{"compound": "Sn(NMe2)4 adsorbed on α-quartz SiO2(0001) with 9.7 geminal silanols per nm²", "system": "coverage 0.70 per nm², reacted: SnC8H26N4 (with H2 from the surface, on O)", "method": "r2SCAN+rVV10", "remark": "this method missed its lab check; other products may be lower", "energy of reactive adsorption from the gas phase, negative for exothermic adsorption [eV]": -1.98}